Sc4Au2AgGa intermetallic [R-3m], (11-20)-oriented surface, 7.1 Å slab; vdW-DF2 (remark: doubtful: it includes the strain energy of another functional's geometry); surface energy σ: 0.89 J/m²